Computed values

With PBE+D3(BJ), we obtain for ZrPtS2Se2 (Pm) a me* of 0.51 m_e.
Calculations on Ni₂PdIrSi₄ (Pm) (-2% biaxial strain in the (010) plane) with PET-OMat-S (machine-learned potential) yield a volume of 13.4 Å^3/atom.
With PBE+D3(BJ), we obtain for AsSb₃Se₃Te₃ (R3m) a computed minimum direct band gap of 0.177 eV.
With PBE, we obtain for TiSiC₂ (P3m1) a bulk modulus of 180 GPa.
Calculations on GaInPAs (P3m1) (+2.4% biaxial strain in the (0001) plane, other dimensions held) with PBEsol yield a total energy per atom referenced to zero strain of 12.35 meV per atom and a mean in-plane stress (negative in compression) of 3.328 GPa.
Calculations on Sc2Ti2O7 (Fd-3m) (on the lattice of Yb2Ti2O7) with PBEsol (remark: without LO-TO splitting) yield a highest Γ-point phonon frequency of 769 1/cm.
With PBEsol+D3(BJ), we obtain for Al4PAs3 (Pmm2) (+1% biaxial strain in the (001) plane) a computed energy gap of 1.17 eV.
With WC, we obtain for TaPb₂FeO₆ (Fm3̄m) (remark: not the ground state) a net magnetization of 0.50 μ_B/atom.
With PET-OMAD-S+D3(BJ) (machine-learned potential), we obtain for MoSTe (R3m) (-1.5% biaxial strain in the (0001) plane) a lowest zone-center optical phonon frequency (negative if imaginary) of 147.3 1/cm.
Calculations on PdCo₂ (Immm) (+3% biaxial strain in the (001) plane, other dimensions held) with PBEsol yield a computed energy gap of 0.00 eV.
Calculations on alpha-gallium phosphate (P3₁21) (-1.2% biaxial strain in the (0001) plane) with PBE yield a lattice constant a of 4.950 angstrom, a c-axis length of 11.32 angstrom, a mass density of 3.415 g/cm^3, an average nearest-neighbor distance of 1.595 angstrom, a shortest P–neighbor distance in the first coordination shell of 1.547 angstrom and a largest P–ligand distance in the first coordination shell of 1.547 angstrom. When unstrained GaPO4 (trigonal, P3121) is measured, a = 4.87, c = 11.05 Å and the density is 3.567 g/cm³.
Calculations on MnGeS₂ (C2/m) (-1.5% biaxial strain in the (001) plane) with PBE yield a lattice constant a of 6.377 angstrom, a cell length b of 3.679 angstrom, a c-axis length of 6.598 angstrom, a mass density of 4.350 g/cm^3, an average nearest-neighbor distance of 2.601 angstrom and a shortest Ge–neighbor distance in the first coordination shell of 2.701 angstrom.
With LDA, we obtain for Al4B4N7P (Pm) (remark: doubtful: it includes the strain energy of another functional's geometry) a heat of formation of -1.00 eV per atom.
With PBE+D3(BJ), we obtain for 1T-hafnium diselenide (P3̄m1) a C33 of 45.87 GPa, a C44 of 14.29 GPa and a νH of 0.203.
Calculations on Sn₂InCu₃Ag₂ (Pm) (at 3 GPa) with PBE yield a D(E) averaged from about 0.2 eV below to about 0.2 eV above EF of 0.351 states/eV per atom.
Calculations on Zr₃SiO₈ (P4/mmm) (on the lattice of Zr3TiO8) with PBE yield a computed minimum direct band gap of 0.525 eV.
Calculations on InGa₂N₃ (P3̄m1) (+1% uniaxial strain along [11-20]) with HSE06@PBE yield a computed energy gap of 1.19 eV.
With PBE, we obtain for Fe₈Mn₁₅Lu₆ (Fm3̄m) a heat of formation of -0.06 eV per atom.
Calculations on L12 Au₃Ni (Pm3̄m) with MACE-MPA-0 (machine-learned potential) yield a volume of 16.3 Å^3/atom.
Calculations on NaAg3Li4S4 (P-43m) (+2% biaxial strain in the (001) plane) with PBEsol yield a computed minimum direct band gap of 0.859 eV.
Calculations on FeLa₂LiO₆ (R3̄) (+1.2% biaxial strain in the (0001) plane) with r2SCAN yield a lattice constant a of 5.516 angstrom, a c-axis length of 12.98 angstrom, a mass density of 6.357 g/cm^3, an average nearest-neighbor distance of 1.993 angstrom, a shortest O–neighbor distance in the first coordination shell of 1.853 angstrom and a largest O–ligand distance in the first coordination shell of 2.046 angstrom.
With PBEsol, we obtain for Al₈ZrBa (C2/m) (+3.6% uniaxial strain along [010], other dimensions held) a D(E) averaged from about 0.2 eV below to about 0.2 eV above EF of 0.422 states/eV per atom and an applied uniaxial stress (σ > 0 for tension) of 3.111 GPa.
With PET-OMat-S (machine-learned potential), we obtain for ScHfCo2 (Pm-3m) a heat of formation of -0.41 eV per atom.
Calculations on NaV2O5 (Pmmn) (started as Pmmn) with PBE+U yield a net magnetization of 0.12 μ_B/atom.